{"compound": "extra Ir atom in organosilicate glass (SiCOH) with one methyl group to each Si", "system": "charge state q = +1, lowest-energy site per supercell, averaged over supercells", "method": "r2SCAN", "remark": "the glass is a bond-switching model", "Bader charge of Ir [e]": 0.05, "net spin moment [μB]": 0.0}
{"compound": "hexagonal zirconium boride", "space_group": "P6/mmm, hexagonal", "system": "point defect Ir_B", "method": "r2SCAN", "Bader charge of Ir [e]": -1.75, "magnetic moment of Ir [μB]": 0, "relaxation volume [Å³]": 17.6, "shortest Ir-B distance [Å]": 2.03, "shortest Ir-Zr distance [Å]": 2.64}
{"compound": "(111) surface of iridium with 25% of its fcc hollows occupied by oxygen in a 2×2 superstructure", "system": "surface Ir atom (bonded to 9 Ir, and to Cl of the adsorbate; 1.2 Å below the adsorbate-free surface's top heavy atom) beside intact adsorbed AlMeCl2, coverage 0.98 × 10¹⁴ cm⁻²", "method": "r2SCAN on r2SCAN+rVV10 geometries", "remark": "at best metastable, as a reacted form is lower", "Bader charge of Ir (ground state) [e]": 0.08, "Bader charge of Ir (with the core hole, counting its charge) [e]": -0.08}
{"compound": "interstitial Ir in amorphous Zr₂Al₂O₇", "system": "charge state q = 0, lowest-energy site per supercell, averaged over supercells", "method": "r2SCAN", "remark": "a learned potential made the glass", "Bader charge of Ir [e]": -0.04, "net spin moment [μB]": 1}
{"compound": "trigonal tungsten hemicarbide", "space_group": "P3̄1m, trigonal", "system": "point defect Ir_W", "method": "r2SCAN", "Bader charge of Ir [e]": -0.32, "magnetic moment of Ir [μB]": 0, "relaxation volume [Å³]": 0.1, "shortest Ir-C distance [Å]": 2.07}
{"compound": "orthorhombic molybdenum hemicarbide", "space_group": "Pbcn, orthorhombic", "system": "vacancy-mediated migration of iridium, on the Mo site, paired with a V_Mo, axes a < c < b", "method": "r2SCAN", "Bader charge of Ir (at the transition state) [e]": -0.35, "magnetic moment of Ir (at the transition state) [μB]": 0, "relaxation volume (at the transition state) [Å³]": -2.9, "shortest Ir-C distance (at the transition state) [Å]": 2.08, "shortest Ir-Mo distance (at the transition state) [Å]": 2.71}
{"compound": "cubic niobium(IV) carbide", "space_group": "Fm3̄m, cubic", "system": "vacancy-mediated migration of iridium, C-site substitutional–vacancy pair, vacancy also on the C site", "method": "r2SCAN", "Bader charge of Ir (at the transition state) [e]": -1.16, "magnetic moment of Ir (at the transition state) [μB]": 0, "relaxation volume (at the transition state) [Å³]": 19.1, "shortest Ir-C distance (at the transition state) [Å]": 2.03, "shortest Ir-Nb distance (at the transition state) [Å]": 2.44}